Computed values

When the etch step (*Ge)2SiCl2 + Cl(g) → (*Ge)SiCl3 + *Ge• (Cl• breaking the Si-Ge back bond, from the Si side; once the site has reacted with 1 Cl2; Ge in place of two of the site's Si neighbours) on dimer-reconstructed Si(100)-(2×1) surface with each dimer atom capped by one Cl (1.18 nm² cell) is calculated with HSE06-D3(BJ)//r2SCAN+rVV10 with a CCSD(T) cluster correction (remark: not checked against measurements; includes the strain of a crowded layer; without the halogen atom's spin-orbit coupling), the adsorption energy before reaction (negative if bound) is -0.22 eV.